Computed values

formula; symmetry; case; method; remark; result
AgCuF6; R-3; (10-10) surface, 6.1 Å film; PBEsol; -; maximum atom-resolved spin moment 0.687 μB
Co4NiVS8; R3m; neutral antisite vanadium on the Co sublattice (4-fold site), relative to the pure elements, supercell of 28 atoms; BEEF-vdW; doubtful: it includes the strain energy of another functional's geometry; defect formation energy -0.29 eV